First-principles data

We ran scalar-relativistic r2SCAN on a neutral Cl atom interacting with a neutral Nb atom in vacuum (pair potential normalized to the Coulomb repulsion of the bare nuclei, lowest electronic state obtained) (remark: not checked against measurements) and found that its screening function at an interatomic distance of 0.25 Å is 0.190, its screening function at an interatomic distance of 0.3 Å is 0.149, its screening function at an interatomic distance of 0.35 Å is 0.121, its screening function at an interatomic distance of 0.4 Å is 0.0986, its screening function at an interatomic distance of 0.45 Å is 0.0789 and its screening function at an interatomic distance of 0.5 Å is 0.0640. We ran scalar-relativistic r2SCAN on a neutral Ge atom interacting with a neutral Pb atom in vacuum (pair potential normalized to the Coulomb repulsion of the bare nuclei, lowest electronic state obtained) (remark: not checked against measurements) and found that its screening function at an interatomic distance of 0.35 Å is 0.0839, its screening function at an interatomic distance of 0.4 Å is 0.0662, its screening function at an interatomic distance of 0.45 Å is 0.0527, its screening function at an interatomic distance of 0.5 Å is 0.0418, its screening function at an interatomic distance of 0.6 Å is 0.0266 and its screening function at an interatomic distance of 0.7 Å is 0.0178. When a neutral Cr atom interacting with a neutral La atom in vacuum (pair potential normalized to the Coulomb repulsion of the bare nuclei, lowest electronic state obtained) is calculated with scalar-relativistic r2SCAN (remark: not checked against measurements; r2SCAN's free La atom has a configuration that isn't the lowest in CCSD(T)), the screening function at an interatomic distance of 1.6 Å is 0.000517, the screening function at an interatomic distance of 1.8 Å is 7.37e-05, the screening function at an interatomic distance of 2 Å is -9.41e-05 and the screening function at an interatomic distance of 2.2 Å is -0.000145. When a neutral C atom interacting with a neutral Mo atom in vacuum (pair potential normalized to the Coulomb repulsion of the bare nuclei, lowest electronic state obtained) is calculated with scalar-relativistic r2SCAN (remark: not checked against measurements), the screening function at an interatomic distance of 0.4 Å is 0.110, the screening function at an interatomic distance of 0.45 Å is 0.0898, the screening function at an interatomic distance of 0.5 Å is 0.0740, the screening function at an interatomic distance of 0.6 Å is 0.0512, the screening function at an interatomic distance of 0.7 Å is 0.0348 and the screening function at an interatomic distance of 0.8 Å is 0.0230. When an isolated pair of neutral Mo and Lu atoms (lowest electronic state found, the interaction energy over the bare nuclei's repulsion) is calculated with scalar-relativistic r2SCAN (remark: not checked against measurements), the screening function at an interatomic distance of 0.35 Å is 0.0815, the screening function at an interatomic distance of 0.4 Å is 0.0638, the screening function at an interatomic distance of 0.45 Å is 0.0503, the screening function at an interatomic distance of 0.5 Å is 0.0394, the screening function at an interatomic distance of 0.6 Å is 0.0246 and the screening function at an interatomic distance of 0.7 Å is 0.0162. When a neutral Zn atom interacting with a neutral Kr atom in vacuum (pair potential normalized to the Coulomb repulsion of the bare nuclei, lowest electronic state obtained) is calculated with scalar-relativistic r2SCAN (remark: not checked against measurements), the screening function at an interatomic distance of 3.25 Å is 1.66e-05 and the screening function at an interatomic distance of 3.5 Å is 7.1e-06. When a neutral Sc atom interacting with a neutral Cs atom in vacuum (pair potential normalized to the Coulomb repulsion of the bare nuclei, lowest electronic state obtained) is calculated with scalar-relativistic r2SCAN (remark: not checked against measurements), the screening function at an interatomic distance of 2 Å is 0.000640, the screening function at an interatomic distance of 2.2 Å is 0.000322, the screening function at an interatomic distance of 2.4 Å is 0.000144, the screening function at an interatomic distance of 2.6 Å is 4.09e-05, the screening function at an interatomic distance of 2.8 Å is -2.52e-05 and the screening function at an interatomic distance of 3 Å is -6.97e-05. We ran scalar-relativistic r2SCAN on an isolated pair of neutral Li and Cd atoms (lowest electronic state found, the interaction energy over the bare nuclei's repulsion) (remark: not checked against measurements) and found that its screening function at an interatomic distance of 1.4 Å is 0.00500, its screening function at an interatomic distance of 1.5 Å is 0.00388, its screening function at an interatomic distance of 1.6 Å is 0.00302, its screening function at an interatomic distance of 1.8 Å is 0.00183, its screening function at an interatomic distance of 2 Å is 0.000975 and its screening function at an interatomic distance of 2.2 Å is 0.000375. When an isolated pair of neutral In and Ba atoms (lowest electronic state found, the interaction energy over the bare nuclei's repulsion) is calculated with scalar-relativistic r2SCAN (remark: not checked against measurements), the screening function at an interatomic distance of 0.35 Å is 0.0869, the screening function at an interatomic distance of 0.4 Å is 0.0695, the screening function at an interatomic distance of 0.45 Å is 0.0562, the screening function at an interatomic distance of 0.5 Å is 0.0460, the screening function at an interatomic distance of 0.6 Å is 0.0307 and the screening function at an interatomic distance of 0.7 Å is 0.0212. When a neutral Na atom interacting with a neutral Rh atom in vacuum (pair potential normalized to the Coulomb repulsion of the bare nuclei, lowest electronic state obtained) is calculated with scalar-relativistic r2SCAN (remark: not checked against measurements), the screening function at an interatomic distance of 0.5 Å is 0.0679, the screening function at an interatomic distance of 0.6 Å is 0.0454, the screening function at an interatomic distance of 0.7 Å is 0.0314, the screening function at an interatomic distance of 0.8 Å is 0.0224, the screening function at an interatomic distance of 0.9 Å is 0.0161 and the screening function at an interatomic distance of 1 Å is 0.0114. When a neutral Ar atom interacting with a neutral Cu atom in vacuum (pair potential normalized to the Coulomb repulsion of the bare nuclei, lowest electronic state obtained) is calculated with scalar-relativistic r2SCAN (remark: not checked against measurements), the screening function at an interatomic distance of 0.5 Å is 0.0668, the screening function at an interatomic distance of 0.6 Å is 0.0434, the screening function at an interatomic distance of 0.7 Å is 0.0279, the screening function at an interatomic distance of 0.8 Å is 0.0186, the screening function at an interatomic distance of 0.9 Å is 0.0130 and the screening function at an interatomic distance of 1 Å is 0.00922. When a neutral Tc atom interacting with a neutral Tl atom in vacuum (pair potential normalized to the Coulomb repulsion of the bare nuclei, lowest electronic state obtained) is calculated with scalar-relativistic r2SCAN (remark: not checked against measurements; r2SCAN's free Tc atom has a configuration that isn't the lowest in CCSD(T); lacks spin-orbit coupling, which matters here), the screening function at an interatomic distance of 1.8 Å is 0.000337, the screening function at an interatomic distance of 2 Å is 0.000105, the screening function at an interatomic distance of 2.2 Å is -9.2e-06 and the screening function at an interatomic distance of 2.4 Å is -5.82e-05. When a neutral Ar atom interacting with a neutral Se atom in vacuum (pair potential normalized to the Coulomb repulsion of the bare nuclei, lowest electronic state obtained) is calculated with scalar-relativistic r2SCAN (remark: not checked against measurements), the screening function at an interatomic distance of 3 Å is 3.22e-05 and the screening function at an interatomic distance of 3.25 Å is 7.96e-06. When a neutral Rb atom interacting with a neutral Cs atom in vacuum (pair potential normalized to the Coulomb repulsion of the bare nuclei, lowest electronic state obtained) is calculated with scalar-relativistic r2SCAN (remark: not checked against measurements), the screening function at an interatomic distance of 2.4 Å is 0.000293, the screening function at an interatomic distance of 2.6 Å is 0.000182, the screening function at an interatomic distance of 2.8 Å is 0.000114, the screening function at an interatomic distance of 3 Å is 7.06e-05, the screening function at an interatomic distance of 3.25 Å is 3.4e-05 and the screening function at an interatomic distance of 3.5 Å is 7.25e-06. We ran scalar-relativistic r2SCAN on a neutral Zn atom interacting with a neutral Ag atom in vacuum (pair potential normalized to the Coulomb repulsion of the bare nuclei, lowest electronic state obtained) (remark: not checked against measurements) and found that its screening function at an interatomic distance of 0.3 Å is 0.130, its screening function at an interatomic distance of 0.35 Å is 0.102, its screening function at an interatomic distance of 0.4 Å is 0.0810, its screening function at an interatomic distance of 0.45 Å is 0.0658, its screening function at an interatomic distance of 0.5 Å is 0.0525 and its screening function at an interatomic distance of 0.6 Å is 0.0331. When a neutral V atom interacting with a neutral Kr atom in vacuum (pair potential normalized to the Coulomb repulsion of the bare nuclei, lowest electronic state obtained) is calculated with scalar-relativistic r2SCAN (remark: not checked against measurements; r2SCAN's free V atom has a configuration that isn't the lowest in CCSD(T)), the screening function at an interatomic distance of 2.6 Å is 2.65e-05, the screening function at an interatomic distance of 2.8 Å is 6.94e-06 and the screening function at an interatomic distance of 3 Å is -1.55e-06. When a neutral He atom interacting with a neutral Rh atom in vacuum (pair potential normalized to the Coulomb repulsion of the bare nuclei, lowest electronic state obtained) is calculated with scalar-relativistic r2SCAN (remark: not checked against measurements), the screening function at an interatomic distance of 0.3 Å is 0.185, the screening function at an interatomic distance of 0.35 Å is 0.151, the screening function at an interatomic distance of 0.4 Å is 0.122, the screening function at an interatomic distance of 0.45 Å is 0.0979, the screening function at an interatomic distance of 0.5 Å is 0.0791 and the screening function at an interatomic distance of 0.6 Å is 0.0524. We ran scalar-relativistic r2SCAN on an isolated pair of neutral Al and Cs atoms (lowest electronic state found, the interaction energy over the bare nuclei's repulsion) (remark: not checked against measurements) and found that its screening function at an interatomic distance of 2 Å is 0.000861, its screening function at an interatomic distance of 2.2 Å is 0.000422, its screening function at an interatomic distance of 2.4 Å is 0.000151, its screening function at an interatomic distance of 2.6 Å is -1.88e-05 and its screening function at an interatomic distance of 2.8 Å is -0.000124. When an isolated pair of neutral O and Ru atoms (lowest electronic state found, the interaction energy over the bare nuclei's repulsion) is calculated with scalar-relativistic r2SCAN (remark: not checked against measurements), the screening function at an interatomic distance of 1 Å is 0.00647, the screening function at an interatomic distance of 1.1 Å is 0.00355, the screening function at an interatomic distance of 1.2 Å is 0.00160, the screening function at an interatomic distance of 1.3 Å is 0.000313, the screening function at an interatomic distance of 1.4 Å is -0.000580 and the screening function at an interatomic distance of 1.5 Å is -0.00121. We ran scalar-relativistic r2SCAN on a neutral Si atom interacting with a neutral Ta atom in vacuum (pair potential normalized to the Coulomb repulsion of the bare nuclei, lowest electronic state obtained) (remark: not checked against measurements) and found that its screening function at an interatomic distance of 0.25 Å is 0.163, its screening function at an interatomic distance of 0.3 Å is 0.124, its screening function at an interatomic distance of 0.35 Å is 0.0966, its screening function at an interatomic distance of 0.4 Å is 0.0767, its screening function at an interatomic distance of 0.45 Å is 0.0615 and its screening function at an interatomic distance of 0.5 Å is 0.0494. When a neutral K atom interacting with a neutral Cr atom in vacuum (pair potential normalized to the Coulomb repulsion of the bare nuclei, lowest electronic state obtained) is calculated with scalar-relativistic r2SCAN (remark: not checked against measurements), the screening function at an interatomic distance of 0.2 Å is 0.266, the screening function at an interatomic distance of 0.25 Å is 0.209, the screening function at an interatomic distance of 0.3 Å is 0.165, the screening function at an interatomic distance of 0.35 Å is 0.130, the screening function at an interatomic distance of 0.4 Å is 0.104 and the screening function at an interatomic distance of 0.45 Å is 0.0838. We ran scalar-relativistic r2SCAN on an isolated pair of neutral C and Ba atoms (lowest electronic state found, the interaction energy over the bare nuclei's repulsion) (remark: not checked against measurements) and found that its screening function at an interatomic distance of 0.15 Å is 0.337, its screening function at an interatomic distance of 0.2 Å is 0.258, its screening function at an interatomic distance of 0.25 Å is 0.200, its screening function at an interatomic distance of 0.3 Å is 0.158, its screening function at an interatomic distance of 0.35 Å is 0.128 and its screening function at an interatomic distance of 0.4 Å is 0.106. When a neutral Mg atom interacting with a neutral Ge atom in vacuum (pair potential normalized to the Coulomb repulsion of the bare nuclei, lowest electronic state obtained) is calculated with scalar-relativistic r2SCAN (remark: not checked against measurements), the screening function at an interatomic distance of 1.1 Å is 0.00828, the screening function at an interatomic distance of 1.2 Å is 0.00621, the screening function at an interatomic distance of 1.3 Å is 0.00473, the screening function at an interatomic distance of 1.4 Å is 0.00361, the screening function at an interatomic distance of 1.5 Å is 0.00272 and the screening function at an interatomic distance of 1.6 Å is 0.00195. We ran scalar-relativistic r2SCAN on a neutral Kr atom interacting with a neutral Rh atom in vacuum (pair potential normalized to the Coulomb repulsion of the bare nuclei, lowest electronic state obtained) (remark: not checked against measurements) and found that its screening function at an interatomic distance of 0.7 Å is 0.0236, its screening function at an interatomic distance of 0.8 Å is 0.0167, its screening function at an interatomic distance of 0.9 Å is 0.0117, its screening function at an interatomic distance of 1 Å is 0.00804, its screening function at an interatomic distance of 1.1 Å is 0.00555 and its screening function at an interatomic distance of 1.2 Å is 0.00385. When an isolated pair of neutral Cd and In atoms (lowest electronic state found, the interaction energy over the bare nuclei's repulsion) is calculated with scalar-relativistic r2SCAN (remark: not checked against measurements), the screening function at an interatomic distance of 0.8 Å is 0.0156, the screening function at an interatomic distance of 0.9 Å is 0.0110, the screening function at an interatomic distance of 1 Å is 0.00798, the screening function at an interatomic distance of 1.1 Å is 0.00579, the screening function at an interatomic distance of 1.2 Å is 0.00413 and the screening function at an interatomic distance of 1.3 Å is 0.00290. When a neutral Mn atom interacting with a neutral Nb atom in vacuum (pair potential normalized to the Coulomb repulsion of the bare nuclei, lowest electronic state obtained) is calculated with scalar-relativistic r2SCAN (remark: not checked against measurements), the screening function at an interatomic distance of 1.2 Å is 0.00237, the screening function at an interatomic distance of 1.3 Å is 0.00131, the screening function at an interatomic distance of 1.4 Å is 0.000622, the screening function at an interatomic distance of 1.5 Å is 0.000204, the screening function at an interatomic distance of 1.6 Å is -2.79e-05 and the screening function at an interatomic distance of 1.8 Å is -0.000223. We ran scalar-relativistic r2SCAN on an isolated pair of neutral Cu and Hf atoms (lowest electronic state found, the interaction energy over the bare nuclei's repulsion) (remark: not checked against measurements) and found that its screening function at an interatomic distance of 0.35 Å is 0.0866, its screening function at an interatomic distance of 0.4 Å is 0.0665, its screening function at an interatomic distance of 0.45 Å is 0.0520, its screening function at an interatomic distance of 0.5 Å is 0.0413, its screening function at an interatomic distance of 0.6 Å is 0.0265 and its screening function at an interatomic distance of 0.7 Å is 0.0167. When a neutral Tc atom interacting with a neutral Hf atom in vacuum (pair potential normalized to the Coulomb repulsion of the bare nuclei, lowest electronic state obtained) is calculated with scalar-relativistic r2SCAN (remark: not checked against measurements), the screening function at an interatomic distance of 0.35 Å is 0.0812, the screening function at an interatomic distance of 0.4 Å is 0.0635, the screening function at an interatomic distance of 0.45 Å is 0.0499, the screening function at an interatomic distance of 0.5 Å is 0.0389, the screening function at an interatomic distance of 0.6 Å is 0.0245 and the screening function at an interatomic distance of 0.7 Å is 0.0162. When a neutral Ni atom interacting with a neutral Br atom in vacuum (pair potential normalized to the Coulomb repulsion of the bare nuclei, lowest electronic state obtained) is calculated with scalar-relativistic r2SCAN (remark: not checked against measurements), the screening function at an interatomic distance of 0.6 Å is 0.0369, the screening function at an interatomic distance of 0.7 Å is 0.0250, the screening function at an interatomic distance of 0.8 Å is 0.0165, the screening function at an interatomic distance of 0.9 Å is 0.0107, the screening function at an interatomic distance of 1 Å is 0.00702 and the screening function at an interatomic distance of 1.1 Å is 0.00469. When an isolated pair of neutral As and I atoms (lowest electronic state found, the interaction energy over the bare nuclei's repulsion) is calculated with scalar-relativistic r2SCAN (remark: not checked against measurements), the screening function at an interatomic distance of 0.3 Å is 0.123, the screening function at an interatomic distance of 0.35 Å is 0.0975, the screening function at an interatomic distance of 0.4 Å is 0.0783, the screening function at an interatomic distance of 0.45 Å is 0.0620, the screening function at an interatomic distance of 0.5 Å is 0.0499 and the screening function at an interatomic distance of 0.6 Å is 0.0339. We ran scalar-relativistic r2SCAN on a neutral K atom interacting with a neutral Os atom in vacuum (pair potential normalized to the Coulomb repulsion of the bare nuclei, lowest electronic state obtained) (remark: not checked against measurements; lacks spin-orbit coupling, which matters here) and found that its screening function at an interatomic distance of 1.6 Å is 0.000686, its screening function at an interatomic distance of 1.8 Å is 0.000289, its screening function at an interatomic distance of 2 Å is 0.000111, its screening function at an interatomic distance of 2.2 Å is -2.01e-05 and its screening function at an interatomic distance of 2.4 Å is -0.000111. We ran scalar-relativistic r2SCAN on a neutral Ge atom interacting with a neutral Bi atom in vacuum (pair potential normalized to the Coulomb repulsion of the bare nuclei, lowest electronic state obtained) (remark: not checked against measurements) and found that its screening function at an interatomic distance of 0.8 Å is 0.0124, its screening function at an interatomic distance of 0.9 Å is 0.00857 and its screening function at an interatomic distance of 1 Å is 0.00589.